{"formula": "MgGeP2 (001) deposited on WSe2 (0001)", "xc": "r²SCAN+rVV10 with HSE06 band edges", "valence offset (film less substrate) [eV]": -0.161, "conduction offset (film less substrate) [eV]": 0.509}